First-principles data

## Bi2Ba [P21/m, no. 11], (100) facet, Ba-terminated, with Bi beneath
r2SCAN+rVV10 results
mean in-plane tensile surface stress: 0.3 N/m

## SnHgAg2Te2Se2 [C2, no. 5], (001) facet, terminated by half a layer of Hg, with Te beneath
r2SCAN+rVV10 results
mean in-plane tensile surface stress: 0.3 N/m